Calculated properties

formula, symmetry, system, theory, result
Tl3US4, "Cmmm, #65", -, r2SCAN+rVV10, calculated band-gap energy 0.37 eV
Pt2RhS6, "C2/m, #12", -, r2SCAN+rVV10, calculated E_gap with SO coupling 0.00 eV
MnPd3Zn, Cmcm, -, r2SCAN meta-GGA, DOS at the Fermi level 0.27 per eV per atom
Hg2CdZnS4, "I-42m, #121", -, r2SCAN meta-GGA, main component Vzz of the EFG tensor at Cd 4.46 ×10²¹ V/m²; asymmetry parameter of the electric field gradient at Cd 0.00; main component Vzz of the EFG tensor at Zn 0.21 ×10²¹ V/m²; asymmetry parameter of the electric field gradient at Zn 0.00; abs(CQ) for Zn 0.620 MHz; highest zero-field quadrupole resonance frequency of the Zn nuclei 0.186 MHz
Hf4InGaC2, "P-6m2, #187", -, r2SCAN meta-GGA, mean Bader effective charge QB of Hf 1.65 e; mean Bader effective charge QB of In -0.94 e; mean Bader effective charge QB of Ga -1.09 e; mean Bader effective charge QB of C -2.29 e
Ca3Co2Ge7, "Cmmm, #65", -, r2SCAN meta-GGA, DOS at the Fermi level 0.49 per eV per atom
MgPt4CuGa2, "R-3m, #166", -, r2SCAN meta-GGA, imaginary part of the interband dielectric function at 0.5 eV 44; imaginary part of the interband dielectric function at 0.75 eV 14; imaginary part of the interband dielectric function at 1 eV 12; imaginary part of the interband dielectric function at 1.25 eV 13; imaginary part of the interband dielectric function at 1.5 eV 12; imaginary part of the interband dielectric function at 2 eV 9.0
V4O5F7, P1, -, r2SCAN+U shifted to the HSE06 gap, n at 589 nm along the indicatrix axis 38° from the crystallographic c axis 1.91; n at 589 nm along the indicatrix axis 56° from the crystallographic c axis 2.17; refractive index n at 17° from [100] (λ = 589 nm) 2.23
Ba2Ag2TeSF2, P4mm, -, r2SCAN meta-GGA, effective mass of electrons in the (001) plane 0.36 mₑ; me* along c 0.45 mₑ
Ca2NiPd4As3, "P-4m2, #115", -, r2SCAN meta-GGA, abs(CQ) for Ni 16.1 MHz; highest zero-field quadrupole resonance frequency of the Ni nuclei 8.07 MHz
Ag2WSe4, "I-42m, #121", -, r2SCAN+rVV10, electron density-of-states effective mass 1.9 mₑ; electron effective density of states (Nc) at 300 K 6.5e+19 per cm³; energy separation between the two lowest conduction bands 0.02 eV; hole effective mass 1.1 mₑ; mh* (DOS) 3.2 mₑ; NV (300 K) 1.4e+20 per cm³
MnAuZn6, P4/mmm, -, r2SCAN meta-GGA, elastic stiffness constant C11 156 GPa; elastic stiffness constant C12 63.0 GPa; elastic stiffness constant C13 100 GPa; elastic stiffness constant C33 119 GPa; elastic stiffness constant C44 53.9 GPa; elastic stiffness constant C66 38.2 GPa
Tl2HgCl2, "Cmcm, #63", -, r2SCAN+rVV10 shifted to the HSE06 gap, refractive index along the a axis at 589 nm 2.82; refractive index at 589 nm for light polarized along b 2.69; c-axis refractive index at 589 nm 2.90
CuNpO4, "P2_1/c, #14", -, HSE06 hybrid DFT, calculated direct band gap 3.00 eV
IrPt7, "Fm-3m, #225", 193Ir nuclear gamma resonance (NGR) spectrum, r2SCAN meta-GGA, isomeric shift of iridium referred to Ir metal -0.68 mm/s; QS(Ir) 0.00 mm/s
C13H20BrNO2, "P-1, #2", -, r2SCAN+rVV10 shifted to the HSE06 gap, direct optical absorption onset E_onset at 1 μm⁻¹ 4.12 eV; calculated absorption edge offset above Eg 0.17 eV; direct optical absorption onset E_onset at 10 μm⁻¹ 4.41 eV; absorption coefficient at 589 nm from direct transitions 0.00 per μm; η_max of an ideal 0.5 μm thick solar cell (direct transitions only) 0.0 %
Hf2ON2, P1, -, r2SCAN meta-GGA, pressure derivative of the band gap -5.6 meV/GPa; calculated hydrostatic deformation potential of the gap (dE_g/dlnV) 1.26 eV; calculated direct-gap volume deformation potential aV 1.00 eV; hydrostatic bulk modulus 225 GPa
MgSnTeO6, P321, -, r2SCAN meta-GGA, G 77.5 GPa; Young's modulus E 198 GPa; Poisson's ratio σ 0.28; ρ 5.87 g cm⁻³; hydrostatic bulk modulus 146 GPa; elastic anisotropy index Aᵁ 0.19
MoPt6Ga, "P4/mmm, #123", -, r2SCAN meta-GGA, occupation n_4p per Ga atom 2.2; occupied Ga 4p band center relative to the Fermi level -5.13 eV
half-Heusler MnIrSb, F-43m, -, r2SCAN meta-GGA, DOS at the Fermi level (SOC included) 0.51 per eV per atom
MnP2O7, "P2_1/c, #14", -, r2SCAN+U shifted to the HSE06 gap, direct optical absorption onset E_onset at 1 μm⁻¹ 3.70 eV; calculated absorption edge offset above Eg 0.00 eV; direct optical absorption onset E_onset at 10 μm⁻¹ 3.84 eV; absorption coefficient at 589 nm from direct transitions 0.00 per μm; η_max of an ideal 0.5 μm thick solar cell (direct transitions only) 0.5 %
Li5CrBr4Cl4, "Cmmm, #65", -, HSE06 hybrid DFT, largest sphere-integrated Cr moment magnitude 2.84 Bohr magnetons
Ag2CdGeTe4, I-4, -, r2SCAN+rVV10, G 13.6 GPa; Young's modulus E 37.2 GPa; Poisson's ratio σ 0.37; ρ 5.97 g cm⁻³; hydrostatic bulk modulus 46.0 GPa; elastic anisotropy index Aᵁ 0.91
HfVW, "Imma, #74", -, r2SCAN meta-GGA, avg. Bader vol. (Hf) 15.1 Å³; avg. Bader vol. (V) 13.4 Å³; avg. Bader vol. (W) 22.8 Å³
TiTa2NbC4, "P2/m, #10", -, r2SCAN meta-GGA, volume per atom 10.9 A^3/atom
KLuCuS3, "Cmcm, #63", -, r2SCAN meta-GGA, magnetic moment per atom 0.00 μB/atom
Ti6CoAs2, P-62m, -, r2SCAN meta-GGA, avg. Bader vol. (Ti) 11.9 Å³; avg. Bader vol. (Co) 20.9 Å³; avg. Bader vol. (As) 23.4 Å³
Rb5CrCl8, Cmmm, -, r2SCAN+U+rVV10, μ_Cr 2.76 Bohr magnetons
K2FeC4O4, "Fddd, #70", 57Fe nuclear gamma resonance (NGR) spectrum, r2SCAN meta-GGA, isomer shift at Fe nuclei relative to bcc Fe -0.44 mm/s; QS(Fe) 0.22 mm/s; main component Vzz of the EFG tensor at Fe 1.31 ×10²¹ V/m²; asymmetry parameter of the electric field gradient at Fe 0.19
KSb2O4(PO4), C2/c, -, r2SCAN meta-GGA, elastic stiffness constant C46 0.5 GPa
C16H16BClFeO3, "P-1, #2", -, r2SCAN+rVV10, main component Vzz of the EFG tensor at Fe 9.29 ×10²¹ V/m²; asymmetry parameter of the electric field gradient at Fe 0.62; main component Vzz of the EFG tensor at B 2.58 ×10²¹ V/m²; asymmetry parameter of the electric field gradient at B 0.95; abs(CQ) for B 2.53 MHz; highest zero-field quadrupole resonance frequency of the B nuclei 1.44 MHz
Mo3Al4Ge2, "C2, #5", -, r2SCAN meta-GGA, incompressibility 169 GPa